DFT results

Rb2CuPu3O12 (P-1) | r²SCAN | cell volume per atom: 17.1 A^3/atom
Cr4SiSe8 (F-43m) | r²SCAN | largest magnetic moment from the spin density integrated over an atomic sphere: 2.90 μ_B | relative energy of the lowest-lying non-altermagnetic spin structure (lowest altermagnet taken as zero): -53 meV per magnetic atom